Calculated properties

| compound | symmetry | case | method | computed band gap Eg [eV] |
|---|---|---|---|---|
| Ba6IrPt | R-3 | (11-20) slab, 11.4 Å thick film | HISS | 0.00 |
| Zr2InN | R-3m | (11-20) surface, 6.5 Å film | r2SCAN+SOC | 0.00 |
| Ru2Pd2SbAs | P-4m2 | - | DFT-PBEsol | 0.00 |
| In2Ga2Se3Te | Pm | - | HSE06+D3 | 1.14 |
| YGaF6 | Fm-3m | (001) slab, 8.1 Å thick film | hybrid DFT (HSE06) | 7.52 |
| Fe5Ni6Ga | C2/m | - | hybrid DFT (HSE06) | 0.00 |
| Hf4NbS10 | C2/m | sheet, 2 layers | HSE12s | 0.00 |
| Hf2Rh6C | Fm-3m | - | hybrid DFT (HSE06) | 0.00 |
| Rb2SiF6 | Fm-3m | (110) slab, 5.9 Å thick film | DFT (r2SCAN) | 7.66 |
| Ta3Mo2Rh | Cmmm | (010) slab, 13.4 Å thick film | hybrid DFT (HSE06) | 0.00 |
| Mg2OS | I-42d | - | r2SCANh | 3.87 |
| ScAuAgGa | - | (110) film, ~9 Å thick | hybrid DFT (HSE06) | 0.00 |